{"compound": "Al5GaSbAs5", "space_group": "P3m1", "system": "under biaxial strain of -3% in the (0001) plane", "method": "GFN1-xTB (tight binding)", "energy relative to the unstrained cell [meV/atom]": 18.41, "mean in-plane stress, positive in tension [GPa]": -4.554}
{"compound": "ε-Ti2N", "system": "under biaxial strain of -3% in the (110) plane", "method": "MACE-MPA-0 (machine-learned potential)", "energy relative to the unstrained cell [meV/atom]": 33.61, "mean in-plane stress, positive in tension [GPa]": -15.35}